First-principles data

According to hybrid DFT (HSE06), a Cr interstitial neighboring Ge at a substitutional site (Cr_i–Ge_Si) in Si (charge +1, spin 5/2, about C2v symmetry, nucleus: Si with 4 Si at 2.33 to 2.42 Å and 1 Cr at 2.47 Å, 2.47 Å from the atom with the most spin, mean of 2 alike) has a net spin on the atom (in its Voronoi cell) of 0.092 electrons, a net s spin on the atom (in its PAW sphere) of -0.004 electrons, a net p spin on the atom (in its PAW sphere) of 0.017 electrons and a net d spin on the atom (in its PAW sphere) of 0.009 electrons.